Simulation summary

Calculations on manganese on Al sites in the Al3Sc(111) / Ti-terminated TiN(111) coincidence interface (1 solute per 0.87 nm², 1:4 surface unit cell match, twist angle 0°, TiN strain -3.4% and -3.4%) with DFT-PBEsol (remark: not checked against measurements; an idealized interface, with no sites tried inside the TiN) yield a ΔE_seg for the lowest-energy segregation site, bulk Al3Sc substitutional reference (negative = attractive) of 0.20 eV.
Calculations on CpRu(CO)2(C2H5)(ads) → CpRu(CO)2(C2H4)(ads) + H(ads) on Ru(10-15) at a C2H5 precoverage of 4.1 nm⁻² (supercell area of 1.69 nm²) with harmonic transition-state theory on optB88-vdW//rev-vdW-DF2 (remark: the same calculation in rev-vdW-DF2 missed its lab check on clean surfaces' barriers; any barrier to entering the layer is left out; may be too fast, as any rise to the separated fragments isn't counted) yield a log₁₀ of the reaction probability per gas-surface collision at 300 °C, without blocking by the layer of 0.0.
Calculations on Cd on Si's site in alpha-quartz SiO2 (P3221) (charge +1, spin 3/2, about C1 symmetry, nucleus: O with 1 Si at 1.67 Å, with the most spin) with hybrid DFT (HSE06) (remark: a lower, rearranged state exists) yield an a_iso(¹⁷O) of -23.1 MHz, a ¹⁷O dipolar hyperfine coupling T (A∥ = a_iso + 2T) of -43.0 MHz, a ¹⁷O quadrupole coupling constant of -14.5 MHz, a ηQ of 0.54, a N↑ − N↓ in the atom's Voronoi cell of 0.944 electrons and an integrated s spin density inside the atomic PAW sphere of 0.015 electrons.
Calculations on Fe on Ga's site next to O on N's site in wurtzite GaN (P63mc) (in its lowest form at each charge) with hybrid DFT (HSE06) (remark: not checked against measurements) yield a lowest eigenvalue of the elastic dipole tensor in charge state +1, with the Fermi level at the VBM (positive for lattice expansion) of -0.6 eV, an elastic dipole tensor, middle principal component, q = +1, EF at VBM, positive if the defect expands the lattice of 2.8 eV and a maximum principal elastic dipole, charge +1, EF − E_VBM = 0 (positive for expansion) of 3.8 eV.
Calculations on the reaction Ir(EtCp)(cod)* → Ir(cyclo[CCH2CH2CHCHCH2CH2CH])(EtCp)* + H* on Ir(111) precovered with 5.6 CO per nm² (1.61 nm² cell, cod: 1,5-cyclooctadiene) with RPBE//rev-vdW-DF2 (remark: the barrier may be too high, as the path starts above the reactants' lowest state; any barrier to entering the layer is left out) yield a transition-state energy relative to the gas-phase reactant of 2.88 eV.
Calculations on the reaction Sc-O + HF → Sc-F + H-O of one molecule with one Sc-O bond in Sc2O3 glass (averaged over 3 representative bonds) with PBE0-D3(BJ) on r²SCAN+rVV10 geometries (remark: the same calculation in r2SCAN+rVV10 missed its lab check on reaction energies; a learned potential made the glass; the search is unsure in glasses with a metal; many such bonds gave no path; at some sites the attacked bond doesn't fully break; at some sites it includes a lasting rearrangement of the glass) yield a reaction energy relative to the gas-phase molecule and the pristine glass (negative = exothermic) of -0.23 eV.
With DD-r²SCAN, we obtain for a complex of a gallium-on-silicon substitution and a hydrogen interstitial in 4H-SiC (P6_3mc) (energetically preferred configuration in each charge state) (remark: not checked against measurements) a relaxation volume ΔV_rel of the 0 charge state of 7.4 Å^3, a slope of the defect formation energy versus biaxial strain in the (001) plane (tensile positive) for charge state 0 of -188 meV/%, a strain derivative of the defect formation energy for uniaxial stress along [100] (tensile strain positive), charge state 0, minimum over defect orientations of -110 meV/% and a strain derivative of the defect formation energy for uniaxial stress along [100] (tensile strain positive), charge state 0, maximum over defect orientations of -49 meV/%.
With RPBE//rev-vdW-DF2, we obtain for the reaction Zr(CH3)(Cp)* → Zr(CH3)* + (Cp)* on Al-terminated D023-ZrAl3(110) (remark: this method puts whole depositions too far uphill) a reaction energy at infinite separation of the adsorbed species of 1.29 eV.
With PBEsol on HSE06 geometries, we obtain for Nb on Zr's site next to Y on Zr's site in monoclinic ZrO2 (P21/c) (charge +1, spin 1/2, about C1 symmetry) a total niobium spin population of 0.00 electrons, a total oxygen spin population of 1.06 electrons, a total yttrium spin population of 0.00 electrons and a total zirconium spin population of -0.05 electrons.
Calculations on an O atom (neighbours Ga at 1.80 Å (which has 4 O), Ga at 1.85 Å (4 O), Zn at 1.97 Å (4 O); 2.37 Å from the defect) at an O vacancy (charge +1; the missing O was bonded to 2 Ga and 1 Zn; nearest metals Ga at 1.7 Å, Zn at 2.3 Å, Ga at 3.1 Å, Ga at 3.3 Å and Ga at 3.4 Å) in gallium zinc oxide (amorphous, 2 Ga per 1 Zn) with HSE06 on r²SCAN geometries (remark: not checked against measurements; a learned potential made the glass; it may ionize in a larger cell; this form is never the stable one in HSE06) yield an isotropic component of the ¹⁷O hyperfine tensor of -100 MHz, a ¹⁷O hyperfine coupling Axx (smallest-magnitude principal value) of -88.0 MHz, an intermediate-magnitude principal value of the ¹⁷O hyperfine tensor of -89.0 MHz and a largest-magnitude principal value of the ¹⁷O hyperfine tensor of -123 MHz.
With HSE06 ΔSCF on r²SCAN geometries, we obtain for a complex of a hafnium-on-aluminum substitution and a zinc-on-aluminum substitution in 2H-AlN (charge 0, atom: Hf with 4 N at 2.00 to 2.04 Å, part of the defect) (remark: such values missed their lab check, which had only other elements; the frozen core may make Hf's shifts 10 to 20% too large) a Hf 4f binding energy minus that of hafnium substituting for aluminum in charge state +1 of -0.68 eV.
With r²SCAN on HSE06 geometries, we obtain for Si on Hf's site next to interstitial N in monoclinic HfO2 (P21/c) (charge +2, spin 1/2, about C1 symmetry, nucleus: O with 1 Si at 1.64 Å and 2 Hf at 2.08 to 2.15 Å, 2.68 Å from the atom with the most spin) a ¹⁷O quadrupole coupling constant of -3.13 MHz and a N↑ − N↓ in the atom's Voronoi cell of 0.014 electrons.